Calculated properties

Crystal	Theory	Grafting energy E_graft [eV per site]
Ge(111) terminated with 2/3 P and 1/3 Cl under +1.2% strain	DFT-PBEsol	0.357
Br on Si(111) at −3% strain	LDA	-0.699
(111)-oriented silicon with a mixed monolayer (⅓ Br, ⅔ CH3) under an applied strain of −3%	DFT-PBEsol	-0.0313
(2/3 CN + 1/3 P)/3C-SiC(111) (C face, ε = −2.3%)	DFT-PBEsol	0.390